First-principles data

Ba2Pt3PdGa4 (C222), neutral point defect V_Ga (site 2 of 3), 30-atom cell
functional: r2SCAN+SOC
N(E) within ~0.4 eV of E_F: 0.483 states/eV per atom